DFT results

aqueous conversion of [Sn(CH3N5)(OH)(H2O)2]⁺ (seesaw, singlet, ligand bound by 1 ring N, protonated at ring N) to [Sn(CH3N5)(OH)(H2O)]⁺ (trigonal pyramidal, singlet, ligand bound by 1 ring N, protonated at ring N), balanced by liquid water; ligand, in any protonation state: 5-aminotetrazolate
functional: ωB97M-V/SMD//B3LYP-D4 with 12 explicit outer waters and a learned potential's vibrations
remark: not checked against measurements; unsure by about 10 kJ/mol
ΔG°(25 °C): 4.0 kJ/mol

reaction Ru(EtCp)(dmpd)(g) + 22/3 H2(g) → Ru(s) + 16/3 C2H4(g) + 10/3 CH4(g), dmpd: 2,4-dimethylpentadienyl
functional: rev-vdW-DF2
remark: this method missed its lab check, putting depositions too far uphill
electronic energy of reaction: -1.57 eV
reaction free energy ΔG(T = 200 °C, p_i = 1 bar for each gas): -2.08 eV
reaction free energy ΔG(T = 300 °C, p_i = 1 bar for each gas): -2.36 eV
reaction free energy ΔG(T = 400 °C, p_i = 1 bar for each gas): -2.60 eV